Simulation summary

| Crystal | Space group | Functional | Theoretical direct gap Eg^dir [eV] |
|---|---|---|---|
| monoclinic CoVO₄ | No. 13 | r2SCAN+U | 0.83 |